Calculated properties

CrO₄Pd (Cmmm, No. 65) (uud state) was studied in rMS-RPBEl (remark: doubtful: it includes the strain energy of another functional's geometry), where its total energy with respect to the solution started from parallel spins equals -22.06 meV per Cr atom.
Ta4Cr3C7 (R3) (spins up-up-down) was studied in r2SCAN meta-GGA (remark: doubtful), where its total energy with respect to the solution started from parallel spins equals 32.45 meV per Cr atom.